Q: What does DFT (r2SCAN) give for a Zn atom (neighbours O at 1.85, 1.93 and 2.28 Å; H at 1.64 Å; nearest metal Zn at 2.63 Å; 1.64 Å from the defect) at an O vacancy holding one H (charge -1; as H on metal; the missing O was bonded to 1 In, 1 Ga and 2 Zn; nearest metals Zn at 1.8 Å, Zn at 1.9 Å, Ga at 2.1 Å, In at 2.4 Å and In at 3.4 Å) in amorphous In-Ga-Zn-O (In:Ga:Zn = 2:3:1) (remark: such values missed their lab check; a learned potential made the glass; metals trap two of the electrons, and in HSE06 such forms are almost never as stable as charge +1)?
A: The ⁶⁷Zn C_Q is 36.8 MHz and the quadrupolar asymmetry parameter η_Q is 0.69.

Task: estimate the r²SCAN on HSE06 geometries result for Be(Ga)-In(Ga) in monoclinic Ga₂O₃ (charge +1, spin 1, on the Ga site with 4 O at a mean 1.84 Å and the Ga site with 6 O at a mean 2.00 Å, about C1 symmetry, nucleus: Be with 4 O at 1.60 to 1.76 Å, part of the defect, 1.76 Å from the atom with the most spin).
Answer: isotropic hyperfine coupling constant for ⁹Be 3.28 MHz, ⁹Be dipolar HFC constant A_dip (A∥ = A_iso + 2A_dip) 0.54 MHz, beryllium-9 nuclear quadrupole coupling constant (NQCC) -0.81 MHz and atomic spin population (Voronoi partitioning) -0.016 electrons